formula & space group & system & functional & remark & calculated band-gap energy [eV] & lab value \\
\hline
CoPdNi2 & R3m & +1.2% biaxial strain in the (0001) plane & HISS & doubtful: the cell isn't fully relaxed & 0.00 & - \\
orthorhombic As$_{2}$Te$_{2}$Se & Immm & - & HSE06 & - & 0.00 & As2Te2Se (amorphous): optical gap 0.89 eV (optical absorption edge) \\